Formula, Space group, Case, Theory, Defect bond length d_P-N (shortest) [Å], Total magnetic moment (spin contribution) [Bohr magnetons]
β-silicon nitride, P6₃/m, "P–Ti complex (P_Si–Ti_Si), q = -2, point group C1", r²SCAN, 1.660, 1